Simulation summary

Formula  Case  Functional  Remark  Result
4L WSe2 (AbA/BcB/CbC/AcA)  registry given bottom first, anions in caps  HSE06-D3(BJ) on r²SCAN+rVV10 geometries  not checked against measurements  electrostatic potential step Δφ across the slab (vacuum above minus below) -0.1 mV; vertical 2D polarization (up is positive) -0.001 pC/m
parallel bilayer of CdBr2 on InSe midway between AbbA BcA and AbbA CaB stacking  stacking sequence read from the bottom up, capital letters denote anions, lattice-matched by strain  HSE06-D3(BJ) on r²SCAN+rVV10 geometries  not checked against measurements  electrostatic potential step Δφ across the slab (vacuum above minus below) 57.4 mV